Simulation summary

rMS-RPBEl predicts that TaNb5S8 (space group Pm) (remark: doubtful: it includes the strain energy of another functional's geometry) has a mixing energy relative to Nb3S4 and Ta3S4 in the P63/m structure of -2.534 meV per atom.